Relaxed structures from a DFT study of these cases:
- a 2-atom In cluster on bare TaC(100)
- a single In adatom on bare TaC(100)
- a 3-atom In cluster on bare TaC(100)
- a 4-atom In cluster on bare TaC(100)
- a 5-atom In cluster on bare TaC(100)
- a 6-atom In cluster on bare TaC(100)

They can include metastable forms and reference structures, such as a clean host or a free molecule. Learned potentials proposed many of the starting structures, and made any amorphous part.

A slab (C52InTa52), relaxed in r2SCAN+rVV10 with the first 52 atoms held:
105
Lattice="11.3545 0 0 0 11.3545 0 0 0 25.2" pbc="T T F"
C 0 0 2
Ta 2.184 0.437 2
C 4.367 0.873 2
Ta 6.551 1.31 2
C 8.734 1.747 2
Ta 10.918 2.184 2
C 1.747 2.62 2
Ta 3.93 3.057 2
C 6.114 3.494 2
Ta 8.298 3.93 2
C 10.481 4.367 2
Ta 1.31 4.804 2
C 3.494 5.24 2
Ta 5.677 5.677 2
C 7.861 6.114 2
Ta 10.044 6.551 2
C 0.873 6.987 2
Ta 3.057 7.424 2
C 5.24 7.861 2
Ta 7.424 8.298 2
C 9.608 8.734 2
Ta 0.437 9.171 2
C 2.62 9.608 2
Ta 4.804 10.044 2
C 6.987 10.481 2
Ta 9.171 10.918 2
Ta 0 0 4.227
C 2.184 0.437 4.227
Ta 4.367 0.873 4.227
C 6.551 1.31 4.227
Ta 8.734 1.747 4.227
C 10.918 2.184 4.227
Ta 1.747 2.62 4.227
C 3.93 3.057 4.227
Ta 6.114 3.494 4.227
C 8.298 3.93 4.227
Ta 10.481 4.367 4.227
C 1.31 4.804 4.227
Ta 3.494 5.24 4.227
C 5.677 5.677 4.227
Ta 7.861 6.114 4.227
C 10.044 6.551 4.227
Ta 0.873 6.987 4.227
C 3.057 7.424 4.227
Ta 5.24 7.861 4.227
C 7.424 8.298 4.227
Ta 9.608 8.734 4.227
C 0.437 9.171 4.227
Ta 2.62 9.608 4.227
C 4.804 10.044 4.227
Ta 6.987 10.481 4.227
C 9.171 10.918 4.227
Ta 2.18 0.435 6.403
Ta 6.556 1.325 6.409
Ta 10.902 2.189 6.409
Ta 3.939 3.058 6.396
Ta 1.302 4.802 6.395
Ta 5.693 5.671 6.409
Ta 10.039 6.535 6.409
Ta 3.06 7.426 6.403
Ta 7.426 8.289 6.395
Ta 0.438 9.168 6.403
Ta 4.802 10.047 6.403
Ta 9.169 10.926 6.395
C 11.353 0 6.477
C 4.367 0.875 6.477
C 8.732 1.744 6.495
C 1.743 2.619 6.478
C 6.111 3.495 6.495
Ta 8.298 3.93 6.481
C 10.484 4.365 6.495
C 3.497 5.241 6.478
C 7.862 6.117 6.495
C 0.874 6.986 6.478
C 5.242 7.861 6.478
C 9.608 8.73 6.478
C 2.62 9.607 6.476
C 6.987 10.484 6.478
Ta 0.002 -0.001 8.549
Ta 4.367 0.872 8.549
Ta 1.746 2.618 8.546
Ta 3.494 5.243 8.546
Ta 0.874 6.989 8.549
Ta 5.239 7.861 8.549
Ta 9.61 8.734 8.546
Ta 2.62 9.607 8.549
Ta 6.985 10.481 8.546
Ta 8.738 1.725 8.59
Ta 6.092 3.489 8.59
Ta 10.503 4.371 8.59
Ta 7.856 6.135 8.59
C 2.182 0.436 8.721
C 6.541 1.297 8.715
C 10.931 2.174 8.715
C 3.929 3.057 8.724
C 8.297 3.93 8.66
C 1.312 4.803 8.724
C 5.664 5.687 8.715
C 10.054 6.564 8.715
C 3.058 7.424 8.721
C 7.424 8.299 8.724
C 0.437 9.169 8.721
C 4.803 10.045 8.721
C 9.17 10.916 8.724
In 8.298 3.93 10.982

A slab (C52InTa52), relaxed in RPBE with the first 52 atoms held:
105
Lattice="11.3545 0 0 0 11.3545 0 0 0 25.2" pbc="T T F"
C 0 0 2
Ta 2.184 0.437 2
C 4.367 0.873 2
Ta 6.551 1.31 2
C 8.734 1.747 2
Ta 10.918 2.184 2
C 1.747 2.62 2
Ta 3.93 3.057 2
C 6.114 3.494 2
Ta 8.298 3.93 2
C 10.481 4.367 2
Ta 1.31 4.804 2
C 3.494 5.24 2
Ta 5.677 5.677 2
C 7.861 6.114 2
Ta 10.044 6.551 2
C 0.873 6.987 2
Ta 3.057 7.424 2
C 5.24 7.861 2
Ta 7.424 8.298 2
C 9.608 8.734 2
Ta 0.437 9.171 2
C 2.62 9.608 2
Ta 4.804 10.044 2
C 6.987 10.481 2
Ta 9.171 10.918 2
Ta 0 0 4.227
C 2.184 0.437 4.227
Ta 4.367 0.873 4.227
C 6.551 1.31 4.227
Ta 8.734 1.747 4.227
C 10.918 2.184 4.227
Ta 1.747 2.62 4.227
C 3.93 3.057 4.227
Ta 6.114 3.494 4.227
C 8.298 3.93 4.227
Ta 10.481 4.367 4.227
C 1.31 4.804 4.227
Ta 3.494 5.24 4.227
C 5.677 5.677 4.227
Ta 7.861 6.114 4.227
C 10.044 6.551 4.227
Ta 0.873 6.987 4.227
C 3.057 7.424 4.227
Ta 5.24 7.861 4.227
C 7.424 8.298 4.227
Ta 9.608 8.734 4.227
C 0.437 9.171 4.227
Ta 2.62 9.608 4.227
C 4.804 10.044 4.227
Ta 6.987 10.481 4.227
C 9.171 10.918 4.227
Ta 2.181 0.434 6.436
Ta 6.554 1.321 6.441
Ta 10.907 2.187 6.441
Ta 3.936 3.057 6.428
Ta 1.304 4.803 6.428
Ta 5.688 5.673 6.441
Ta 10.04 6.54 6.442
Ta 3.059 7.426 6.436
Ta 7.425 8.291 6.428
Ta 0.439 9.169 6.436
Ta 4.801 10.046 6.436
Ta 9.17 10.923 6.427
C 11.353 -0.001 6.503
C 4.367 0.874 6.503
C 8.733 1.744 6.52
C 1.744 2.619 6.503
C 6.111 3.494 6.52
Ta 8.297 3.93 6.508
C 10.484 4.366 6.52
C 3.496 5.241 6.503
C 7.862 6.117 6.52
C 0.874 6.986 6.503
C 5.242 7.861 6.503
C 9.608 8.732 6.503
C 2.62 9.607 6.502
C 6.987 10.483 6.503
Ta 0.001 -0.001 8.604
Ta 4.366 0.872 8.604
Ta 8.738 1.724 8.639
Ta 1.746 2.618 8.601
Ta 6.091 3.49 8.639
Ta 10.504 4.371 8.639
Ta 3.494 5.242 8.601
Ta 7.857 6.136 8.639
Ta 0.874 6.988 8.604
Ta 5.239 7.862 8.604
Ta 9.61 8.734 8.601
Ta 2.62 9.607 8.605
Ta 6.985 10.481 8.601
C 8.297 3.93 8.749
C 2.182 0.436 8.792
C 6.542 1.299 8.79
C 10.929 2.175 8.79
C 3.927 3.057 8.794
C 1.313 4.803 8.794
C 5.666 5.685 8.789
C 10.053 6.561 8.789
C 3.059 7.424 8.792
C 7.424 8.3 8.794
C 0.437 9.169 8.792
C 4.803 10.046 8.792
C 9.171 10.915 8.794
In 8.298 3.931 11.159

A slab (C52InTa52), relaxed in PBEsol with the first 52 atoms held:
105
Lattice="11.3545 0 0 0 11.3545 0 0 0 25.2" pbc="T T F"
C 0 0 2
Ta 2.184 0.437 2
C 4.367 0.873 2
Ta 6.551 1.31 2
C 8.734 1.747 2
Ta 10.918 2.184 2
C 1.747 2.62 2
Ta 3.93 3.057 2
C 6.114 3.494 2
Ta 8.298 3.93 2
C 10.481 4.367 2
Ta 1.31 4.804 2
C 3.494 5.24 2
Ta 5.677 5.677 2
C 7.861 6.114 2
Ta 10.044 6.551 2
C 0.873 6.987 2
Ta 3.057 7.424 2
C 5.24 7.861 2
Ta 7.424 8.298 2
C 9.608 8.734 2
Ta 0.437 9.171 2
C 2.62 9.608 2
Ta 4.804 10.044 2
C 6.987 10.481 2
Ta 9.171 10.918 2
Ta 0 0 4.227
C 2.184 0.437 4.227
Ta 4.367 0.873 4.227
C 6.551 1.31 4.227
Ta 8.734 1.747 4.227
C 10.918 2.184 4.227
Ta 1.747 2.62 4.227
C 3.93 3.057 4.227
Ta 6.114 3.494 4.227
C 8.298 3.93 4.227
Ta 10.481 4.367 4.227
C 1.31 4.804 4.227
Ta 3.494 5.24 4.227
C 5.677 5.677 4.227
Ta 7.861 6.114 4.227
C 10.044 6.551 4.227
Ta 0.873 6.987 4.227
C 3.057 7.424 4.227
Ta 5.24 7.861 4.227
C 7.424 8.298 4.227
Ta 9.608 8.734 4.227
C 0.437 9.171 4.227
Ta 2.62 9.608 4.227
C 4.804 10.044 4.227
Ta 6.987 10.481 4.227
C 9.171 10.918 4.227
Ta 2.182 0.435 6.393
Ta 6.558 1.322 6.4
Ta 10.906 2.191 6.4
Ta 3.938 3.058 6.388
Ta 1.302 4.803 6.388
Ta 5.689 5.67 6.4
Ta 10.037 6.54 6.4
Ta 3.059 7.427 6.393
Ta 7.425 8.29 6.388
Ta 0.439 9.169 6.393
Ta 4.802 10.046 6.393
Ta 9.17 10.926 6.388
C 11.353 0.002 6.459
C 4.369 0.876 6.459
C 8.735 1.745 6.473
C 1.745 2.62 6.46
C 6.112 3.493 6.473
Ta 8.297 3.931 6.453
C 10.483 4.368 6.473
C 3.496 5.241 6.46
C 7.86 6.117 6.473
C 0.872 6.986 6.459
C 5.242 7.859 6.459
C 9.608 8.732 6.46
C 2.62 9.608 6.458
C 6.987 10.484 6.46
Ta 0.002 0 8.525
Ta 4.367 0.872 8.525
Ta 1.747 2.619 8.522
Ta 3.493 5.242 8.522
Ta 0.873 6.989 8.525
Ta 5.239 7.861 8.525
Ta 9.609 8.735 8.522
Ta 2.62 9.608 8.525
Ta 6.986 10.481 8.522
Ta 8.739 1.726 8.558
Ta 6.093 3.49 8.558
C 8.297 3.931 8.633
Ta 10.502 4.372 8.558
Ta 7.857 6.136 8.558
C 2.183 0.436 8.697
C 6.542 1.299 8.694
C 10.93 2.175 8.694
C 3.928 3.057 8.7
C 1.312 4.804 8.7
C 5.666 5.686 8.694
C 10.053 6.563 8.694
C 3.058 7.425 8.697
C 7.424 8.3 8.7
C 0.437 9.17 8.697
C 4.803 10.046 8.697
C 9.171 10.916 8.7
In 8.299 3.931 10.95

A slab (C52In2Ta52), relaxed in r2SCAN+rVV10 with the first 52 atoms held:
106
Lattice="11.3545 0 0 0 11.3545 0 0 0 25.2" pbc="T T F"
C 0 0 2
Ta 2.184 0.437 2
C 4.367 0.873 2
Ta 6.551 1.31 2
C 8.734 1.747 2
Ta 10.918 2.184 2
C 1.747 2.62 2
Ta 3.93 3.057 2
C 6.114 3.494 2
Ta 8.298 3.93 2
C 10.481 4.367 2
Ta 1.31 4.804 2
C 3.494 5.24 2
Ta 5.677 5.677 2
C 7.861 6.114 2
Ta 10.044 6.551 2
C 0.873 6.987 2
Ta 3.057 7.424 2
C 5.24 7.861 2
Ta 7.424 8.298 2
C 9.608 8.734 2
Ta 0.437 9.171 2
C 2.62 9.608 2
Ta 4.804 10.044 2
C 6.987 10.481 2
Ta 9.171 10.918 2
Ta 0 0 4.227
C 2.184 0.437 4.227
Ta 4.367 0.873 4.227
C 6.551 1.31 4.227
Ta 8.734 1.747 4.227
C 10.918 2.184 4.227
Ta 1.747 2.62 4.227
C 3.93 3.057 4.227
Ta 6.114 3.494 4.227
C 8.298 3.93 4.227
Ta 10.481 4.367 4.227
C 1.31 4.804 4.227
Ta 3.494 5.24 4.227
C 5.677 5.677 4.227
Ta 7.861 6.114 4.227
C 10.044 6.551 4.227
Ta 0.873 6.987 4.227
C 3.057 7.424 4.227
Ta 5.24 7.861 4.227
C 7.424 8.298 4.227
Ta 9.608 8.734 4.227
C 0.437 9.171 4.227
Ta 2.62 9.608 4.227
C 4.804 10.044 4.227
Ta 6.987 10.481 4.227
C 9.171 10.918 4.227
Ta 2.172 0.443 6.409
Ta 6.562 1.304 6.408
Ta 3.92 3.056 6.395
Ta 8.311 3.923 6.406
Ta 1.301 4.788 6.411
Ta 5.678 5.683 6.397
Ta 10.044 6.551 6.397
Ta 3.056 7.419 6.397
Ta 7.434 8.313 6.411
Ta 0.423 9.179 6.406
Ta 4.814 10.046 6.395
C 4.367 0.873 6.476
C 8.735 1.748 6.478
Ta 10.913 2.171 6.463
C 1.746 2.616 6.492
C 6.114 3.495 6.472
C 10.479 4.365 6.491
C 3.491 5.238 6.476
C 7.862 6.117 6.477
C 0.872 6.984 6.477
C 5.243 7.863 6.476
C 9.609 8.736 6.492
C 2.621 9.606 6.472
C 6.988 10.486 6.493
Ta 9.176 10.93 6.463
C -0.001 11.353 6.478
Ta 4.367 0.873 8.546
Ta 6.103 3.499 8.541
Ta 3.491 5.242 8.547
Ta 7.854 6.113 8.547
Ta 0.88 6.988 8.547
Ta 5.243 7.86 8.547
Ta 2.631 9.602 8.541
Ta 8.697 1.774 8.591
C 10.914 2.175 8.648
Ta 1.765 2.622 8.59
Ta 10.473 4.389 8.587
Ta 9.615 8.712 8.587
Ta 6.969 10.48 8.59
C 9.175 10.926 8.648
Ta 0.038 11.327 8.591
C 2.197 0.424 8.716
C 6.537 1.323 8.715
C 3.929 3.057 8.727
C 8.282 3.941 8.717
C 1.315 4.807 8.714
C 5.676 5.682 8.719
C 10.044 6.551 8.735
C 3.058 7.42 8.719
C 7.42 8.294 8.714
C 0.453 9.16 8.717
C 4.805 10.044 8.727
In 10.908 2.172 11.011
In 9.185 10.929 11.01

A slab (C52In2Ta52), relaxed in r2SCAN+rVV10 with the first 52 atoms held:
106
Lattice="11.3545 0 0 0 11.3545 0 0 0 25.2" pbc="T T F"
C 0 0 2
Ta 2.184 0.437 2
C 4.367 0.873 2
Ta 6.551 1.31 2
C 8.734 1.747 2
Ta 10.918 2.184 2
C 1.747 2.62 2
Ta 3.93 3.057 2
C 6.114 3.494 2
Ta 8.298 3.93 2
C 10.481 4.367 2
Ta 1.31 4.804 2
C 3.494 5.24 2
Ta 5.677 5.677 2
C 7.861 6.114 2
Ta 10.044 6.551 2
C 0.873 6.987 2
Ta 3.057 7.424 2
C 5.24 7.861 2
Ta 7.424 8.298 2
C 9.608 8.734 2
Ta 0.437 9.171 2
C 2.62 9.608 2
Ta 4.804 10.044 2
C 6.987 10.481 2
Ta 9.171 10.918 2
Ta 0 0 4.227
C 2.184 0.437 4.227
Ta 4.367 0.873 4.227
C 6.551 1.31 4.227
Ta 8.734 1.747 4.227
C 10.918 2.184 4.227
Ta 1.747 2.62 4.227
C 3.93 3.057 4.227
Ta 6.114 3.494 4.227
C 8.298 3.93 4.227
Ta 10.481 4.367 4.227
C 1.31 4.804 4.227
Ta 3.494 5.24 4.227
C 5.677 5.677 4.227
Ta 7.861 6.114 4.227
C 10.044 6.551 4.227
Ta 0.873 6.987 4.227
C 3.057 7.424 4.227
Ta 5.24 7.861 4.227
C 7.424 8.298 4.227
Ta 9.608 8.734 4.227
C 0.437 9.171 4.227
Ta 2.62 9.608 4.227
C 4.804 10.044 4.227
Ta 6.987 10.481 4.227
C 9.171 10.918 4.227
Ta 2.183 0.432 6.397
Ta 6.56 1.325 6.41
Ta 10.905 2.191 6.405
Ta 3.94 3.058 6.396
Ta 1.298 4.81 6.408
Ta 5.689 5.671 6.408
Ta 3.047 7.423 6.396
Ta 7.437 8.29 6.405
Ta 0.427 9.155 6.411
Ta 4.804 10.05 6.397
Ta 9.171 10.918 6.397
C 4.37 0.876 6.476
C 8.736 1.749 6.491
C 1.747 2.618 6.472
C 6.115 3.498 6.492
Ta 8.303 3.943 6.463
C 10.48 4.366 6.479
C 3.494 5.24 6.475
C 7.861 6.115 6.479
Ta 10.039 6.538 6.463
C 0.873 6.983 6.492
C 5.24 7.863 6.472
C 9.606 8.732 6.491
C 2.618 9.605 6.476
C 6.989 10.484 6.476
C -0.001 11.351 6.476
Ta 0.007 0.001 8.547
Ta 4.37 0.872 8.547
Ta 1.758 2.615 8.541
Ta 3.494 5.24 8.545
Ta 5.229 7.866 8.541
Ta 2.618 9.609 8.547
Ta 6.98 10.48 8.547
Ta 8.742 1.725 8.587
Ta 6.096 3.492 8.59
C 8.301 3.938 8.648
Ta 10.518 4.34 8.592
Ta 7.823 6.141 8.592
C 10.04 6.543 8.648
Ta 0.892 6.988 8.59
Ta 9.6 8.757 8.587
C 2.184 0.432 8.719
C 6.546 1.307 8.714
C 10.934 2.173 8.716
C 3.932 3.057 8.727
C 1.324 4.791 8.715
C 5.663 5.69 8.715
C 3.055 7.424 8.727
C 7.408 8.308 8.716
C 0.441 9.174 8.714
C 4.803 10.049 8.719
C 9.171 10.918 8.735
In 8.304 3.945 11.008
In 10.038 6.536 11.008

A slab (C52In2Ta52), relaxed in RPBE with the first 52 atoms held:
106
Lattice="11.3545 0 0 0 11.3545 0 0 0 25.2" pbc="T T F"
C 0 0 2
Ta 2.184 0.437 2
C 4.367 0.873 2
Ta 6.551 1.31 2
C 8.734 1.747 2
Ta 10.918 2.184 2
C 1.747 2.62 2
Ta 3.93 3.057 2
C 6.114 3.494 2
Ta 8.298 3.93 2
C 10.481 4.367 2
Ta 1.31 4.804 2
C 3.494 5.24 2
Ta 5.677 5.677 2
C 7.861 6.114 2
Ta 10.044 6.551 2
C 0.873 6.987 2
Ta 3.057 7.424 2
C 5.24 7.861 2
Ta 7.424 8.298 2
C 9.608 8.734 2
Ta 0.437 9.171 2
C 2.62 9.608 2
Ta 4.804 10.044 2
C 6.987 10.481 2
Ta 9.171 10.918 2
Ta 0 0 4.227
C 2.184 0.437 4.227
Ta 4.367 0.873 4.227
C 6.551 1.31 4.227
Ta 8.734 1.747 4.227
C 10.918 2.184 4.227
Ta 1.747 2.62 4.227
C 3.93 3.057 4.227
Ta 6.114 3.494 4.227
C 8.298 3.93 4.227
Ta 10.481 4.367 4.227
C 1.31 4.804 4.227
Ta 3.494 5.24 4.227
C 5.677 5.677 4.227
Ta 7.861 6.114 4.227
C 10.044 6.551 4.227
Ta 0.873 6.987 4.227
C 3.057 7.424 4.227
Ta 5.24 7.861 4.227
C 7.424 8.298 4.227
Ta 9.608 8.734 4.227
C 0.437 9.171 4.227
Ta 2.62 9.608 4.227
C 4.804 10.044 4.227
Ta 6.987 10.481 4.227
C 9.171 10.918 4.227
Ta 2.183 0.432 6.431
Ta 6.558 1.323 6.445
Ta 10.907 2.19 6.439
Ta 3.938 3.058 6.428
Ta 1.3 4.808 6.441
Ta 5.687 5.673 6.441
Ta 3.049 7.423 6.427
Ta 7.435 8.291 6.439
Ta 0.43 9.158 6.445
Ta 4.804 10.049 6.431
Ta 9.171 10.918 6.427
C 4.369 0.875 6.502
C 8.736 1.748 6.519
C 1.747 2.618 6.499
C 6.114 3.497 6.52
Ta 8.301 3.94 6.497
C 10.481 4.366 6.512
C 3.494 5.24 6.502
C 7.861 6.115 6.512
Ta 10.04 6.541 6.497
C 0.873 6.984 6.52
C 5.24 7.863 6.499
C 9.606 8.733 6.519
C 2.619 9.606 6.503
C 6.988 10.484 6.503
C -0.001 11.352 6.503
Ta 0.006 -0.001 8.602
Ta 4.369 0.872 8.603
Ta 8.741 1.726 8.639
Ta 1.755 2.615 8.597
Ta 6.095 3.493 8.643
Ta 10.514 4.343 8.648
Ta 3.494 5.24 8.6
Ta 7.828 6.138 8.648
Ta 0.893 6.989 8.643
Ta 5.232 7.866 8.597
Ta 9.6 8.755 8.639
Ta 2.619 9.609 8.603
Ta 6.981 10.482 8.602
C 8.3 3.936 8.73
C 10.042 6.545 8.73
C 2.184 0.432 8.79
C 6.546 1.306 8.787
C 10.932 2.173 8.788
C 3.93 3.056 8.796
C 1.323 4.793 8.787
C 5.664 5.689 8.787
C 3.057 7.425 8.797
C 7.41 8.308 8.788
C 0.442 9.175 8.787
C 4.803 10.049 8.79
C 9.171 10.918 8.803
In 8.277 3.903 11.179
In 10.065 6.578 11.178

A slab (C52In2Ta52), relaxed in PBEsol with the first 52 atoms held:
106
Lattice="11.3545 0 0 0 11.3545 0 0 0 25.2" pbc="T T F"
C 0 0 2
Ta 2.184 0.437 2
C 4.367 0.873 2
Ta 6.551 1.31 2
C 8.734 1.747 2
Ta 10.918 2.184 2
C 1.747 2.62 2
Ta 3.93 3.057 2
C 6.114 3.494 2
Ta 8.298 3.93 2
C 10.481 4.367 2
Ta 1.31 4.804 2
C 3.494 5.24 2
Ta 5.677 5.677 2
C 7.861 6.114 2
Ta 10.044 6.551 2
C 0.873 6.987 2
Ta 3.057 7.424 2
C 5.24 7.861 2
Ta 7.424 8.298 2
C 9.608 8.734 2
Ta 0.437 9.171 2
C 2.62 9.608 2
Ta 4.804 10.044 2
C 6.987 10.481 2
Ta 9.171 10.918 2
Ta 0 0 4.227
C 2.184 0.437 4.227
Ta 4.367 0.873 4.227
C 6.551 1.31 4.227
Ta 8.734 1.747 4.227
C 10.918 2.184 4.227
Ta 1.747 2.62 4.227
C 3.93 3.057 4.227
Ta 6.114 3.494 4.227
C 8.298 3.93 4.227
Ta 10.481 4.367 4.227
C 1.31 4.804 4.227
Ta 3.494 5.24 4.227
C 5.677 5.677 4.227
Ta 7.861 6.114 4.227
C 10.044 6.551 4.227
Ta 0.873 6.987 4.227
C 3.057 7.424 4.227
Ta 5.24 7.861 4.227
C 7.424 8.298 4.227
Ta 9.608 8.734 4.227
C 0.437 9.171 4.227
Ta 2.62 9.608 4.227
C 4.804 10.044 4.227
Ta 6.987 10.481 4.227
C 9.171 10.918 4.227
Ta 2.183 0.432 6.389
Ta 6.559 1.324 6.402
Ta 10.906 2.19 6.397
Ta 3.94 3.058 6.388
Ta 8.302 3.942 6.447
Ta 1.3 4.809 6.399
Ta 5.688 5.672 6.399
Ta 10.04 6.539 6.447
Ta 3.047 7.423 6.388
Ta 7.436 8.291 6.397
Ta 0.428 9.157 6.402
Ta 4.804 10.049 6.389
Ta 9.171 10.918 6.389
C 4.369 0.876 6.459
C 8.736 1.748 6.473
C 1.747 2.619 6.456
C 6.114 3.498 6.474
C 10.481 4.365 6.46
C 3.494 5.24 6.459
C 7.861 6.116 6.46
C 0.873 6.983 6.474
C 5.24 7.862 6.456
C 9.606 8.733 6.473
C 2.618 9.605 6.459
C 6.988 10.484 6.46
C -0.001 11.351 6.46
Ta 0.006 0 8.525
Ta 4.369 0.872 8.525
Ta 1.757 2.615 8.519
Ta 3.494 5.24 8.524
Ta 5.23 7.866 8.519
Ta 2.618 9.608 8.525
Ta 6.981 10.481 8.525
Ta 8.742 1.726 8.561
Ta 6.097 3.493 8.564
C 8.302 3.939 8.63
Ta 10.517 4.341 8.562
Ta 7.825 6.14 8.562
C 10.04 6.542 8.63
Ta 0.891 6.988 8.564
Ta 9.6 8.755 8.561
C 2.184 0.432 8.697
C 6.546 1.307 8.695
C 10.933 2.173 8.695
C 3.931 3.057 8.703
C 1.323 4.792 8.694
C 5.664 5.69 8.694
C 3.056 7.424 8.703
C 7.409 8.308 8.695
C 0.441 9.174 8.695
C 4.803 10.049 8.697
C 9.171 10.918 8.71
In 8.303 3.943 10.978
In 10.039 6.539 10.979

A slab (C52In3Ta52), relaxed in r2SCAN+rVV10 with the first 52 atoms held:
107
Lattice="11.3545 0 0 0 11.3545 0 0 0 25.2" pbc="T T F"
C 0 0 2
Ta 2.184 0.437 2
C 4.367 0.873 2
Ta 6.551 1.31 2
C 8.734 1.747 2
Ta 10.918 2.184 2
C 1.747 2.62 2
Ta 3.93 3.057 2
C 6.114 3.494 2
Ta 8.298 3.93 2
C 10.481 4.367 2
Ta 1.31 4.804 2
C 3.494 5.24 2
Ta 5.677 5.677 2
C 7.861 6.114 2
Ta 10.044 6.551 2
C 0.873 6.987 2
Ta 3.057 7.424 2
C 5.24 7.861 2
Ta 7.424 8.298 2
C 9.608 8.734 2
Ta 0.437 9.171 2
C 2.62 9.608 2
Ta 4.804 10.044 2
C 6.987 10.481 2
Ta 9.171 10.918 2
Ta 0 0 4.227
C 2.184 0.437 4.227
Ta 4.367 0.873 4.227
C 6.551 1.31 4.227
Ta 8.734 1.747 4.227
C 10.918 2.184 4.227
Ta 1.747 2.62 4.227
C 3.93 3.057 4.227
Ta 6.114 3.494 4.227
C 8.298 3.93 4.227
Ta 10.481 4.367 4.227
C 1.31 4.804 4.227
Ta 3.494 5.24 4.227
C 5.677 5.677 4.227
Ta 7.861 6.114 4.227
C 10.044 6.551 4.227
Ta 0.873 6.987 4.227
C 3.057 7.424 4.227
Ta 5.24 7.861 4.227
C 7.424 8.298 4.227
Ta 9.608 8.734 4.227
C 0.437 9.171 4.227
Ta 2.62 9.608 4.227
C 4.804 10.044 4.227
Ta 6.987 10.481 4.227
C 9.171 10.918 4.227
Ta 2.175 0.424 6.406
Ta 6.563 1.305 6.405
Ta 10.911 2.18 6.407
Ta 3.933 3.055 6.393
Ta 8.309 3.93 6.405
Ta 1.297 4.811 6.404
Ta 5.687 5.682 6.394
Ta 3.047 7.431 6.41
Ta 7.43 8.303 6.412
Ta 4.804 10.043 6.399
C 4.368 0.871 6.478
C 8.738 1.747 6.489
C 1.747 2.621 6.473
C 6.119 3.494 6.477
C 10.483 4.366 6.489
C 3.494 5.24 6.472
C 7.86 6.117 6.486
Ta 10.046 6.56 6.464
C 0.871 6.988 6.481
C 5.241 7.862 6.474
C 9.608 8.734 6.467
Ta 0.425 9.165 6.451
C 2.619 9.607 6.49
C 6.987 10.479 6.484
Ta 9.181 10.911 6.467
C 11.353 11.351 6.481
Ta 4.367 0.881 8.549
Ta 1.756 2.627 8.544
Ta 6.115 3.492 8.548
Ta 3.502 5.236 8.542
Ta 5.237 7.854 8.547
Ta 0.023 0.033 8.59
Ta 8.73 1.763 8.585
Ta 10.491 4.349 8.584
Ta 7.838 6.106 8.579
Ta 0.906 6.967 8.591
Ta 9.569 8.727 8.588
C 0.43 9.168 8.643
Ta 2.642 9.614 8.585
Ta 6.959 10.474 8.579
C 2.192 0.444 8.715
C 6.546 1.318 8.713
C 10.931 2.193 8.727
C 3.935 3.055 8.719
C 8.293 3.924 8.721
C 1.327 4.797 8.718
C 5.675 5.676 8.725
C 10.045 6.553 8.67
C 3.063 7.416 8.715
C 7.402 8.294 8.708
C 4.801 10.044 8.735
C 9.175 10.917 8.67
In 0.355 9.155 11.02
In 9.109 10.95 11.049
In 10.002 6.496 11.051

A slab (C52In3Ta52), relaxed in r2SCAN+rVV10 with the first 52 atoms held:
107
Lattice="11.3545 0 0 0 11.3545 0 0 0 25.2" pbc="T T F"
C 0 0 2
Ta 2.184 0.437 2
C 4.367 0.873 2
Ta 6.551 1.31 2
C 8.734 1.747 2
Ta 10.918 2.184 2
C 1.747 2.62 2
Ta 3.93 3.057 2
C 6.114 3.494 2
Ta 8.298 3.93 2
C 10.481 4.367 2
Ta 1.31 4.804 2
C 3.494 5.24 2
Ta 5.677 5.677 2
C 7.861 6.114 2
Ta 10.044 6.551 2
C 0.873 6.987 2
Ta 3.057 7.424 2
C 5.24 7.861 2
Ta 7.424 8.298 2
C 9.608 8.734 2
Ta 0.437 9.171 2
C 2.62 9.608 2
Ta 4.804 10.044 2
C 6.987 10.481 2
Ta 9.171 10.918 2
Ta 0 0 4.227
C 2.184 0.437 4.227
Ta 4.367 0.873 4.227
C 6.551 1.31 4.227
Ta 8.734 1.747 4.227
C 10.918 2.184 4.227
Ta 1.747 2.62 4.227
C 3.93 3.057 4.227
Ta 6.114 3.494 4.227
C 8.298 3.93 4.227
Ta 10.481 4.367 4.227
C 1.31 4.804 4.227
Ta 3.494 5.24 4.227
C 5.677 5.677 4.227
Ta 7.861 6.114 4.227
C 10.044 6.551 4.227
Ta 0.873 6.987 4.227
C 3.057 7.424 4.227
Ta 5.24 7.861 4.227
C 7.424 8.298 4.227
Ta 9.608 8.734 4.227
C 0.437 9.171 4.227
Ta 2.62 9.608 4.227
C 4.804 10.044 4.227
Ta 6.987 10.481 4.227
C 9.171 10.918 4.227
Ta 2.196 0.434 6.394
Ta 10.909 2.188 6.401
Ta 3.942 3.051 6.406
Ta 1.299 4.81 6.406
Ta 5.686 5.673 6.401
Ta 3.045 7.426 6.394
Ta 7.435 8.301 6.407
Ta 0.426 9.154 6.408
Ta 4.814 10.061 6.408
Ta 9.16 10.914 6.407
C 4.368 0.879 6.487
Ta 6.555 1.322 6.466
C 8.734 1.746 6.478
C 1.749 2.619 6.472
C 6.115 3.497 6.479
Ta 8.297 3.931 6.457
C 10.48 4.364 6.479
C 3.491 5.242 6.472
C 7.86 6.115 6.479
Ta 10.039 6.539 6.467
C 0.873 6.982 6.488
C 5.24 7.866 6.474
C 9.604 8.732 6.487
C 2.62 9.607 6.478
C 6.991 10.483 6.487
C 0.001 11.349 6.474
Ta 1.754 2.618 8.543
Ta 3.486 5.243 8.543
Ta 5.226 7.866 8.544
Ta 0.014 11.349 8.544
Ta 4.348 0.875 8.583
Ta 8.775 1.717 8.587
Ta 6.08 3.525 8.588
C 8.297 3.93 8.643
Ta 10.516 4.336 8.589
Ta 7.819 6.143 8.588
Ta 0.892 6.985 8.585
Ta 9.606 8.754 8.583
Ta 2.62 9.608 8.55
Ta 6.988 10.461 8.583
C 2.186 0.432 8.724
C 6.561 1.329 8.666
C 10.937 2.168 8.716
C 3.922 3.069 8.721
C 1.319 4.792 8.722
C 5.659 5.693 8.717
C 10.034 6.532 8.667
C 3.054 7.428 8.725
C 7.409 8.306 8.729
C 0.44 9.169 8.718
C 4.801 10.047 8.718
C 9.185 10.91 8.732
In 8.299 3.92 10.994
In 6.526 1.292 11.056
In 10.057 6.562 11.054
